Task: estimate the r2SCAN+rVV10 result for 121Sb Mössbauer spectroscopy of rhombohedral SrZn3Sb3 (R-3, #148).
Answer: Sb isomer shift δ (vs. InSb) 0.36 mm/s, antimony nuclear quadrupole coupling e²Qq 4.73 mm/s, main component Vzz of the EFG tensor at Sb -10.8 ×10²¹ V/m² and EFG asymmetry parameter η at the Sb site 0.86

Task: estimate the DFT (r2SCAN) result for the 121Sb Mössbauer spectrum of MnAuSb (F-43m).
Answer: Sb isomer shift δ (vs. InSb) 0.28 mm/s, antimony nuclear quadrupole coupling e²Qq -0.21 mm/s, main component Vzz of the EFG tensor at Sb 0.47 ×10²¹ V/m² and EFG asymmetry parameter η at the Sb site 0.00

Task: estimate the DFT (r2SCAN) result for 121Sb Mössbauer spectroscopy of tetragonal Hf2Pd9Sb (P4/mmm, #123).
Answer: Sb isomer shift δ (vs. InSb) 0.70 mm/s, antimony nuclear quadrupole coupling e²Qq -2.53 mm/s, main component Vzz of the EFG tensor at Sb 5.76 ×10²¹ V/m² and EFG asymmetry parameter η at the Sb site 0.00

Task: estimate the DFT (r2SCAN) result for 121Sb Mössbauer spectroscopy of monoclinic SrIr2Sb2 (C2/m, #12).
Answer: Sb isomer shift δ (vs. InSb) 1.27 mm/s, antimony nuclear quadrupole coupling e²Qq -8.34 mm/s, main component Vzz of the EFG tensor at Sb 19.0 ×10²¹ V/m² and EFG asymmetry parameter η at the Sb site 0.04

Task: estimate the r2SCAN+rVV10 result for 121Sb Mössbauer spectroscopy of monoclinic AuBiSb (C2, #5).
Answer: Sb isomer shift δ (vs. InSb) -1.69 mm/s, antimony nuclear quadrupole coupling e²Qq 1.97 mm/s, main component Vzz of the EFG tensor at Sb -4.48 ×10²¹ V/m² and EFG asymmetry parameter η at the Sb site 0.79

Task: estimate the DFT (r2SCAN) result for the 121Sb Mössbauer spectrum of CrSb(SeO3)4 (P21/c).
Answer: Sb isomer shift δ (vs. InSb) 8.13 mm/s, antimony nuclear quadrupole coupling e²Qq 2.40 mm/s, main component Vzz of the EFG tensor at Sb -5.47 ×10²¹ V/m² and EFG asymmetry parameter η at the Sb site 0.37

Q: What does DFT (r2SCAN) give for the 121Sb Mössbauer spectrum of AlSbO4 (Pnc2)?
A: The Sb isomer shift δ (vs. InSb) is 8.41 mm/s, the antimony nuclear quadrupole coupling e²Qq is 5.38 mm/s, the main component Vzz of the EFG tensor at Sb is -12.3 ×10²¹ V/m² and the EFG asymmetry parameter η at the Sb site is 0.38.

Q: What does DFT (r2SCAN) give for 121Sb Mössbauer spectroscopy of hexagonal DyPdSb (P63mc, #186)?
A: The Sb isomer shift δ (vs. InSb) is 2.02 mm/s, the antimony nuclear quadrupole coupling e²Qq is -2.96 mm/s, the main component Vzz of the EFG tensor at Sb is 6.76 ×10²¹ V/m² and the EFG asymmetry parameter η at the Sb site is 0.00.

Task: estimate the r2SCAN+rVV10 result for 121Sb Mössbauer spectroscopy of monoclinic HgBiSb (P21/m, #11).
Answer: Sb isomer shift δ (vs. InSb) -2.69 mm/s, antimony nuclear quadrupole coupling e²Qq 2.35 mm/s, main component Vzz of the EFG tensor at Sb -5.37 ×10²¹ V/m² and EFG asymmetry parameter η at the Sb site 0.77

Q: What does DFT (r2SCAN) give for 121Sb Mössbauer spectroscopy of hexagonal UPdSb (P63/mmc, #194)?
A: The Sb isomer shift δ (vs. InSb) is 2.03 mm/s, the antimony nuclear quadrupole coupling e²Qq is 4.11 mm/s, the main component Vzz of the EFG tensor at Sb is -9.39 ×10²¹ V/m² and the EFG asymmetry parameter η at the Sb site is 0.06.

Task: estimate the DFT (r2SCAN) result for 121Sb Mössbauer spectroscopy of cubic Ni6PtSb (Fm-3m, #225).
Answer: Sb isomer shift δ (vs. InSb) 2.51 mm/s and antimony nuclear quadrupole coupling e²Qq 0.00 mm/s

Task: estimate the r2SCAN+rVV10 result for 121Sb Mössbauer spectroscopy of tetragonal Rb2SbBr5 (I4mm, #107).
Answer: Sb isomer shift δ (vs. InSb) -6.74 mm/s, antimony nuclear quadrupole coupling e²Qq 7.41 mm/s, main component Vzz of the EFG tensor at Sb -16.9 ×10²¹ V/m² and EFG asymmetry parameter η at the Sb site 0.00

Task: estimate the r2SCAN+rVV10 result for 121Sb Mössbauer spectroscopy of orthorhombic Y2PtSb (Amm2, #38).
Answer: Sb isomer shift δ (vs. InSb) 1.81 mm/s, antimony nuclear quadrupole coupling e²Qq 4.09 mm/s, main component Vzz of the EFG tensor at Sb -9.32 ×10²¹ V/m² and EFG asymmetry parameter η at the Sb site 0.35

Q: What does DFT (r2SCAN) give for 121Sb Mössbauer spectroscopy of tetragonal La4Sn2Sb (I-42d, #122)?
A: The Sb isomer shift δ (vs. InSb) is 1.14 mm/s, the antimony nuclear quadrupole coupling e²Qq is -3.61 mm/s, the main component Vzz of the EFG tensor at Sb is 8.24 ×10²¹ V/m² and the EFG asymmetry parameter η at the Sb site is 0.00.

Q: What does r2SCAN+rVV10 give for the 121Sb Mössbauer spectrum of HgSbI (C2/m)?
A: The Sb isomer shift δ (vs. InSb) is -2.80 mm/s, the antimony nuclear quadrupole coupling e²Qq is 6.32 mm/s, the main component Vzz of the EFG tensor at Sb is -14.4 ×10²¹ V/m² and the EFG asymmetry parameter η at the Sb site is 0.62.

Q: What does r2SCAN+rVV10 give for 121Sb Mössbauer spectroscopy of tetragonal SrAg2Sb2 (I4/mmm, #139)?
A: The Sb isomer shift δ (vs. InSb) is -0.06 mm/s, the antimony nuclear quadrupole coupling e²Qq is -12.04 mm/s, the main component Vzz of the EFG tensor at Sb is 27.5 ×10²¹ V/m² and the EFG asymmetry parameter η at the Sb site is 0.00.